Calculated properties

NbVAl2 (I4/mmm) | r²SCAN | d_NN(Al–Al) 2.74 Å | shortest Nb–V bond length 2.74 Å
Am2O(PO4)2 (Cmce) | r²SCAN | shortest P–O bond length 1.52 Å | shortest Am–O bond length 2.04 Å
Eu3OsO7 (Cmcm) | r²SCAN | shortest Os–O bond length 1.95 Å | shortest Eu–O bond length 2.24 Å
Pd2Pt3Au (C2/m) | r²SCAN | shortest Pd–Pt bond length 2.77 Å | d_NN(Pt–Pt) 2.77 Å | shortest Pd–Au bond length 2.78 Å
BaMg3Al2 (C2/m) | r²SCAN | d_NN(Al–Al) 2.58 Å | shortest Mg–Al bond length 2.83 Å | shortest Ba–Al bond length 3.59 Å
YCo3Al2 (P6/mmm) | r²SCAN | d_NN(Co–Co) 2.41 Å | shortest Co–Al bond length 2.46 Å | shortest Y–Co bond length 2.84 Å
CoNi (P-6m2) | r²SCAN | d_NN(Co–Co) 2.46 Å | d_NN(Ni–Ni) 2.46 Å
C2H6BaN4O5 (P21/c) | r²SCAN+rVV10 | shortest O–H bond length 0.97 Å | shortest C–O bond length 1.25 Å | d_NN(N–N) 1.32 Å | shortest C–N bond length 1.33 Å | shortest Ba–O bond length 2.73 Å
C7H6ClN5Zn (P21/c) | r²SCAN+rVV10 | shortest C–H bond length 1.08 Å | d_NN(N–N) 1.29 Å | shortest C–N bond length 1.33 Å | d_NN(C–C) 1.38 Å | shortest Zn–N bond length 1.98 Å | shortest Zn–Cl bond length 2.20 Å
LaZn3Ga4 (P4/mmm) | r²SCAN | d_NN(Zn–Zn) 2.41 Å | shortest Zn–Ga bond length 2.57 Å | shortest La–Zn bond length 3.32 Å
MgTiO(BO3) (Pmc21) | r²SCAN+U | shortest B–O bond length 1.35 Å | shortest Ti–O bond length 1.88 Å | shortest Mg–O bond length 2.03 Å
Ca4Au5Zn2 (P2/m) | r²SCAN | d_NN(Zn–Zn) 2.42 Å | shortest Au–Zn bond length 2.53 Å | d_NN(Au–Au) 2.83 Å | shortest Ca–Au bond length 3.01 Å
LaFeWO6 (Pc) | r²SCAN+U | shortest W–O bond length 1.89 Å | shortest Fe–O bond length 1.99 Å | shortest La–O bond length 2.41 Å
Fe2IrZn (P4/mmm) | r²SCAN | d_NN(Fe–Fe) 2.59 Å | shortest Ir–Zn bond length 2.59 Å
YScSe2 (R3m) | r²SCAN | shortest Sc–Se bond length 2.72 Å | shortest Y–Se bond length 2.80 Å
Sr2CaBiO6 (C2/m) | r²SCAN | shortest Bi–O bond length 2.08 Å | shortest Ca–O bond length 2.28 Å | shortest Sr–O bond length 2.49 Å
Na2PbPaCl8 (P2/m) | r²SCAN+rVV10 | shortest Pa–Cl bond length 2.64 Å | shortest Na–Cl bond length 2.69 Å | shortest Pb–Cl bond length 2.76 Å
Mg3Au4Zn7 (C2/m) | r²SCAN | shortest Au–Zn bond length 2.59 Å | d_NN(Zn–Zn) 2.59 Å | shortest Mg–Zn bond length 2.77 Å | shortest Mg–Au bond length 2.78 Å
Sr2AuN (R3m) | r²SCAN | shortest Sr–N bond length 2.61 Å | shortest Sr–Au bond length 3.25 Å
V8CrAl2 (C2/m) | r²SCAN | d_NN(V–V) 2.30 Å | shortest V–Cr bond length 2.36 Å | shortest V–Al bond length 2.68 Å
SiS (Cmc21) | r²SCAN+rVV10 | shortest Si–S bond length 2.15 Å
Mo2Co3Rh3 (Amm2) | r²SCAN | shortest Mo–Co bond length 2.57 Å | shortest Mo–Rh bond length 2.58 Å
RbPbPaS4 (Imma) | r²SCAN+rVV10 | shortest Pa–S bond length 2.58 Å | shortest Pb–S bond length 2.92 Å | shortest Rb–S bond length 3.17 Å
KLuPo2 (P63/mmc) | r²SCAN+rVV10 | shortest Lu–Po bond length 3.12 Å | shortest K–Po bond length 3.55 Å
Na3TcCl7 (Cm) | r²SCAN+rVV10 | shortest Tc–Cl bond length 2.35 Å | shortest Na–Cl bond length 2.56 Å
Sc4GaSe2S (P2/m) | r²SCAN | shortest Sc–Ga bond length 2.64 Å | shortest Sc–S bond length 2.65 Å | shortest Sc–Se bond length 2.75 Å
Sr2Rh4AuSn3 (P-4m2) | r²SCAN | shortest Rh–Sn bond length 2.60 Å | shortest Rh–Au bond length 2.68 Å | shortest Sr–Rh bond length 3.39 Å
Tl2NpO2F4 (C2/m) | r²SCAN | shortest Np–O bond length 1.79 Å | shortest Np–F bond length 2.18 Å | shortest Tl–F bond length 2.73 Å
Ti5Sn3O (P63/mcm) | r²SCAN | shortest Ti–O bond length 2.22 Å | d_NN(Ti–Ti) 2.70 Å | shortest Ti–Sn bond length 2.78 Å
Pd9PtAu2 (P4/mmm) | r²SCAN | d_NN(Pd–Pd) 2.76 Å | shortest Pd–Pt bond length 2.76 Å | shortest Pd–Au bond length 2.79 Å
Cs3NaMnCl6 (R-3c) | r²SCAN+U+rVV10 | shortest Mn–Cl bond length 2.57 Å | shortest Na–Cl bond length 2.83 Å | shortest Cs–Cl bond length 3.42 Å
Mo2Ni6Cu (P42/mnm) | r²SCAN | shortest Mo–Ni bond length 2.49 Å | shortest Ni–Cu bond length 2.50 Å